Calculated properties

Calculations on Ba$_{2}$VO$_{4}$ (space group I4/mmm) with PBEsol yield an atomic volume of 14.5 Å³ per atom.

With PET-OMAD-S (machine-learned potential), we obtain for Ca2PdAl3 (space group P63/mmc) a formation energy from the elements of -0.58 eV per atom.

With HSE06, we obtain for a neutral Li antisite on the Ba site (site 1 of 2) in LiBa$_{3}$Nb$_{2}$O$_{9}$ (space group P$\bar{3}$m1) (45-atom cell) a near-Fermi-level density of states (DOS, window half-width ≈ 0.4 eV) of 0.505 states/eV per atom.

With PBEsol, we obtain for the (11$\bar{2}$0) surface plane of CoPtNi$_{5}$ (space group R3m) (3.8 Å film) a calculated E$_{g}$ of 0.00 eV.

With MACE-MPA-0 (machine-learned potential), we obtain for the (100) surface plane of Ba$_{2}$ScO$_{4}$ (space group I4/mmm) (8.3 Å film) an E$_{surf}$ of 0.64 J m-2.

Calculations on an I atom occupying a Se lattice site (next to 1 Ag, 2 Ga and 1 Mg) in MgAgGaSe$_{3}$ (space group Cm) (16.7% I) with r2SCAN yield a lattice parameter along the a axis of 13.72 angstrom, a b-axis lattice constant of 4.557 angstrom, a unit cell dimension c of 5.734 angstrom, an average nearest-neighbor distance at the 4-coordinate dopant site of 2.917 angstrom and a change in cell volume per atom of 6.754 %.

With SevenNet-0 (machine-learned potential), we obtain for Bi substituting for Sn in SrMg6Sn2 (space group P4/mmm) (1 in 8) a substitution energy of -0.07 eV.

With PBEsol, we obtain for a neutral Rh antisite on the Bi site (site 3 of 4) in Y$_{4}$Rh$_{3}$Bi$_{8}$ (space group P$\bar{4}$m2) (30-atom cell) a near-Fermi-level density of states (DOS, window half-width ≈ 0.4 eV) of 0.707 states/eV per atom.

With r2SCAN+SOC, we obtain for the neutral As vacancy (6-fold site) in Te$_{3}$As$_{4}$ (space group R$\bar{3}$m) (49-atom cell) (remark: doubtful) a near-Fermi-level density of states (DOS, window half-width ≈ 0.4 eV) of 0.278 states/eV per atom.

Calculations on a Lu atom occupying a Ba lattice site in Ba$_{2}$LaTaO$_{6}$ (space group R$\bar{3}$) (1 in 8) with LDA yield a calculated widest band gap in the vicinity of the Fermi level of 3.632 eV and a calculated energy of the lowest unoccupied state relative to the highest occupied state of 0.000 eV.

With HSE06, we obtain for an isolated sheet of Sn$_{2}$InSbTe$_{5}$ (space group Cmc2$_{1}$) (1 layer) a calculated E$_{g}$ of 0.99 eV.

Calculations on the neutral Se vacancy (6-fold site) in Sb$_{3}$Se$_{4}$ (space group R$\bar{3}$m) (49-atom cell, Se-rich) with rev-vdW-DF2 (remark: doubtful: it includes the strain energy of another functional's geometry) yield a defect formation enthalpy ΔH$_{f}$ of -0.18 eV.

With PBEsol, we obtain for the (100) surface of Cs2AgCuBr6 (space group I4/mmm) (11.1 Å film) an E$_{surf}$ of 0.17 J m-2.

With PBEsol, we obtain for the (010) surface plane of HfTa$_{5}$Mn$_{6}$ (space group Cmmm) (6.5 Å film) a mean nearest-neighbor separation of 2.593 angstrom, a separation of the film's two opposite outermost atomic planes of 4.362 angstrom and a closest atom–atom distance of 2.553 angstrom.

Calculations on a neutral Ni antisite on the Ga site in Sc$_{4}$NiCu$_{2}$Ga (space group R$\bar{3}$m) (32-atom cell) with AM05 yield a near-Fermi-level density of states (DOS, window half-width ≈ 0.4 eV) of 0.751 states/eV per atom.

With PBEsol, we obtain for inverse Heusler Mn$_{2}$CoSi an atomic volume of 10.7 Å³ per atom.

With HSE06, we obtain for the (110) surface of Pt3Ag2 (space group I4/mmm) (5.9 Å film) a calculated E$_{g}$ of 0.00 eV.

With HSE06, we obtain for LiCd$_{3}$Ti$_{4}$Al$_{4}$Ga$_{4}$ (space group Fmm2) an atomic volume of 16.4 Å³ per atom.

Calculations on MgCe$_{2}$Cu$_{2}$ (space group P4/mbm) with HSE06 yield a magnetic moment per atom of 0.48 Bohr magnetons per atom.

With BEEF-vdW, we obtain for a neutral Zn antisite on the Zr site in Zr$_{2}$Zn$_{3}$Al$_{3}$ (space group Pmmm) (32-atom cell, from the pure elements) (remark: doubtful: it includes the strain energy of another functional's geometry) a defect formation enthalpy ΔH$_{f}$ of 2.91 eV.

With HISS, we obtain for a F atom occupying an O lattice site (site 1 of 2) in Ba$_{3}$MoO$_{6}$ (space group R$\bar{3}$) (1 in 24) a calculated widest band gap in the vicinity of the Fermi level of 2.194 eV, a total spin moment per cell of 1 μ_B and a largest on-site spin moment of 0.541 μ_B.

Calculations on GaAlSSe$_{2}$ (space group Cc) with MS1 yield a calculated E$_{g}$ of 2.79 eV.

With HSE06, we obtain for the (11$\bar{2}$0) surface plane of BaLaPd$_{2}$Ga$_{2}$ (space group P$\bar{3}$m1) (9.0 Å film) (remark: doubtful: it includes the strain energy of another functional's geometry) an E$_{surf}$ of 0.80 J m-2.

Calculations on AlIn2GaTeSeS2 (space group Pm) with PET-OMAD-S+D3(BJ) (machine-learned potential) yield a Debye temperature Θ$_{D}$ from the average sound velocity of 225.1 K.

With PBEsol, we obtain for the (001) surface plane of Mg$_{2}$CuAs$_{2}$O$_{8}$ (space group P$\bar{1}$) (12.4 Å film) an E$_{vac}$ − E$_{VBM}$ of 6.92 eV.

With HSE12s, we obtain for AgSbTe$_{2}$ (space group P$\bar{3}$m1) a near-Fermi-level density of states (DOS, window half-width ≈ 0.4 eV) of 0.433 states/eV per atom.

Calculations on the (110) surface plane of MnCo$_{5}$ (space group P4/mmm) (10.3 Å film) with r2SCAN (remark: doubtful) yield a magnetic moment per atom of 2.08 Bohr magnetons per atom.

With r2SCAN, we obtain for a neutral Pt antisite on the Al site (4-fold site) in ordered SrPt$_{2}$Ga$_{0.5}$Al$_{1.5}$ (space group P$\bar{4}$m2) (30-atom cell) a mean radial displacement of the defect's first coordination shell (positive outward) of 0.127 angstrom and a largest displacement magnitude among host-lattice atoms of 0.132 angstrom.

Calculations on a neutral Se vacancy in a sheet of PdSeO3 (40-atom cell, from the pure elements) with MACE-MPA-0 (machine-learned potential) (remark: doubtful: it relaxed to a cell whose proportions differ from the given one's by over 8%) yield a defect formation enthalpy ΔH$_{f}$ of 3.25 eV.

With r2SCAN, we obtain for the neutral Ni vacancy in V$_{3}$Ni$_{4}$Si$_{4}$ (space group Immm) (33-atom cell) a near-Fermi-level density of states (DOS, window half-width ≈ 0.4 eV) of 0.782 states/eV per atom.

With rVV10, we obtain for an isolated sheet of MgSnO$_{2}$ (space group Pmm2) (1 layer) (remark: doubtful) an electron affinity χ of 2.42 eV.

With r2SCAN, we obtain for a neutral Zn vacancy in Ti4ZnGe7 (space group I-4m2) (48-atom cell) a mean radial displacement of the defect's first coordination shell (positive outward) of -0.048 angstrom and a largest displacement magnitude among host-lattice atoms of 0.089 angstrom.